When RbHoSiSe4 (P21/m) is calculated with r2SCAN+rVV10 (remark: 4f levels left out), the theoretical smallest direct band-gap energy E_g,dir is 2.44 eV.

When triclinic C4H26B14N4O26 (P-1) is calculated with r2SCAN+rVV10, the theoretical smallest direct band-gap energy E_g,dir is 6.34 eV.

When monoclinic WScN3 (P21/m) is calculated with GW (G0W0@r2SCAN), the theoretical smallest direct band-gap energy E_g,dir is 2.85 eV, the Z_VBM is 0.75, the Z(CBM) is 0.77, the theoretical energy gap including spin-orbit interaction is 2.67 eV and the theoretical direct band gap with SOC is 2.85 eV.

In the lab, AlN (4H, P63mc) shows a band gap of 5.9 eV (film, 298 K, approximate value, epitaxial layer on 4H-SiC, reflectance spectra). We ran GW (G0W0@r2SCAN) on 4H-aluminium nitride and found that its theoretical smallest direct band-gap energy E_g,dir is 6.32 eV, its Z_VBM is 0.80 and its Z(CBM) is 0.84.